formula  space group  functional  volume [A^3/atom]
B12 Ta5 Ti1  #191  r2SCAN meta-GGA  9.0
Li2 Pt3  #166  r2SCAN meta-GGA  14.0